{"formula": "CuPt-ordered GaAlAs₂", "xc": "strained cells' levels (r2SCAN, without spin-orbit coupling)", "hole deformation potential [eV]": 3.0}
{"formula": "Tl2GeSe3", "sg": "P-1", "xc": "r²SCAN", "crystallographic density D_x [g/cm³]": 6.51, "E_compound − E_competing phases [meV atom⁻¹]": -2, "E_coh [eV atom⁻¹]": 3.06, "expt.": "density 6.81 g/cm³ (triclinic, X-ray density)"}